Q: What does DFT-r2SCAN give for Y2NiIr4Ge3 (P-4m2)?
A: The per-atom electron population of the occupied Ge(4s) states is 1.4, the germanium 4s band centre (filled states only, Fermi level at zero) is -9.88 eV, the per-atom electron population of the occupied Ge(4p) states is 2.9 and the germanium 4p band centre (filled states only, Fermi level at zero) is -4.37 eV.

Task: estimate the DFT-r2SCAN result for Ba<sub>8</sub>Ga<sub>10</sub>O<sub>5</sub>(BO<sub>3</sub>)<sub>12</sub> (P-1).
Answer: per-atom electron population of the occupied Ba(5p) states 5.9, centre of gravity of the occupied Ba 5p states with respect to the top of the valence band -10.22 eV, per-atom electron population of the occupied Ga(4s) states 0.5, centre of gravity of the occupied Ga 4s states with respect to the top of the valence band -6.34 eV, per-atom electron population of the occupied Ga(4p) states 0.8 and centre of gravity of the occupied Ga 4p states with respect to the top of the valence band -3.97 eV

Q: What does DFT-r2SCAN give for Ca<sub>2</sub>Al<sub>3</sub>Ge (R-3m)?
A: The per-atom electron population of the occupied Al(3p) states is 2.5, the aluminum 3p band centre (filled states only, Fermi level at zero) is -3.16 eV, the per-atom electron population of the occupied Ge(4s) states is 1.5, the germanium 4s band centre (filled states only, Fermi level at zero) is -8.33 eV, the per-atom electron population of the occupied Ge(4p) states is 3.4 and the germanium 4p band centre (filled states only, Fermi level at zero) is -2.89 eV.

Task: estimate the r2SCAN+rVV10 result for Cs<sub>2</sub>ZrSe<sub>3</sub> (Cmcm).
Answer: per-atom electron population of the occupied Cs(5p) states 6.0, centre of gravity of the occupied Cs 5p states with respect to the top of the valence band -8.23 eV, per-atom electron population of the occupied Zr(4d) states 2.7, per-atom electron population of the occupied Se(4p) states 4.9 and centre of gravity of the occupied Se 4p states with respect to the top of the valence band -1.63 eV

Q: What does DFT-r2SCAN give for chromium diphosphide (CrP<sub>2</sub>) (C2/m)?
A: The per-atom electron population of the occupied Cr(3d) states is 5.5, the chromium 3d band centre (filled states only, Fermi level at zero) is -2.72 eV, the per-atom electron population of the occupied P(3p) states is 3.3 and the phosphorus 3p band centre (filled states only, Fermi level at zero) is -5.05 eV.

Task: estimate the DFT-r2SCAN result for LaH<sub>2</sub>At (Pmmn).
Answer: per-atom electron population of the occupied At(6p) states 5.2 and centre of gravity of the occupied At 6p states with respect to the top of the valence band -1.80 eV

Q: What does DFT-r2SCAN give for ScRu<sub>3</sub>Ga<sub>2</sub> (P-3m1)?
A: The per-atom electron population of the occupied Sc(3d) states is 1.8, the scandium 3d band centre (filled states only, Fermi level at zero) is -2.22 eV, the per-atom electron population of the occupied Ru(4d) states is 7.4, the ruthenium 4d band centre (filled states only, Fermi level at zero) is -1.91 eV, the per-atom electron population of the occupied Ga(4s) states is 1.0 and the gallium 4s band centre (filled states only, Fermi level at zero) is -7.08 eV.

Task: estimate the DFT-r2SCAN result for Ti4V2Mo (R-3m).
Answer: per-atom electron population of the occupied Ti(3d) states 2.9, titanium 3d band centre (filled states only, Fermi level at zero) -1.44 eV, per-atom electron population of the occupied V(3d) states 3.9, vanadium 3d band centre (filled states only, Fermi level at zero) -1.40 eV, per-atom electron population of the occupied Mo(4d) states 5.6 and molybdenum 4d band centre (filled states only, Fermi level at zero) -1.67 eV

Q: What does r2SCAN+rVV10 give for LaBiS3 (P21/m)?
A: The per-atom electron population of the occupied La(5d) states is 1.7, the per-atom electron population of the occupied La(4f) states is 0.2, the centre of gravity of the occupied La 4f states with respect to the top of the valence band is -1.55 eV, the per-atom electron population of the occupied Bi(6s) states is 2.0, the centre of gravity of the occupied Bi 6s states with respect to the top of the valence band is -10.03 eV and the per-atom electron population of the occupied Bi(6p) states is 2.1.

Task: estimate the r2SCAN+rVV10 result for tin(IV) selenide (SnSe<sub>2</sub>) (I-42d).
Answer: per-atom electron population of the occupied Sn(5s) states 1.3, centre of gravity of the occupied Sn 5s states with respect to the top of the valence band -7.92 eV, per-atom electron population of the occupied Sn(5p) states 2.1, per-atom electron population of the occupied Se(4p) states 4.4 and centre of gravity of the occupied Se 4p states with respect to the top of the valence band -2.06 eV

Task: estimate the DFT-r2SCAN result for Cs<sub>4</sub>AuSb (C2/c).
Answer: per-atom electron population of the occupied Sb(5p) states 4.7 and centre of gravity of the occupied Sb 5p states with respect to the top of the valence band -0.29 eV

Q: What does DFT-r2SCAN give for ScRu<sub>4</sub>Ge<sub>3</sub> (I4/mmm)?
A: The per-atom electron population of the occupied Sc(3d) states is 1.9, the scandium 3d band centre (filled states only, Fermi level at zero) is -2.71 eV, the per-atom electron population of the occupied Ru(4d) states is 7.5, the ruthenium 4d band centre (filled states only, Fermi level at zero) is -2.55 eV, the per-atom electron population of the occupied Ge(4s) states is 1.3 and the germanium 4s band centre (filled states only, Fermi level at zero) is -9.92 eV.